Crystal	Case	Method	Remark	ΔEf per adsorbate at 0.7 nm^-2 vs. Ru(s), CH₄(g), H₂(g), mean [eV]	ΔEf per adsorbate at 1.5 nm^-2 vs. Ru(s), CH₄(g), H₂(g), mean [eV]	ΔEf per adsorbate at 2.2 nm^-2 vs. Ru(s), CH₄(g), H₂(g), mean [eV]	ΔEf per adsorbate at 3.0 nm^-2 vs. Ru(s), CH₄(g), H₂(g), mean [eV]	ΔEf per adsorbate at 4.4 nm^-2 vs. Ru(s), CH₄(g), H₂(g), mean [eV]
adlayer of RuCp on Ru(10-15)	1.35 nm² cell	RPBE//rev-vdW-DF2	not checked against measurements	5.29	5.59	5.64	5.79	6.93